DFT results

| Compound | Case | Method | Nearest-neighbour distance d_NN of K (neighbour: Se), charge 0 [Å] | K displacement from the ideal lattice site, charge state 0 [Å] | Nearest-neighbour distance d_NN of K (neighbour: Se), charge -2 [Å] | K displacement from the ideal lattice site, charge state -2 [Å] |
|---|---|---|---|---|---|---|
| orthorhombic Sb2Se3 | K-on-Sb substitution, on the 4c site with 6 Se neighbours at a mean 2.95 Å | DD-RSH-CAM | 3.08 | 0.69 | 3.12 | 0.47 |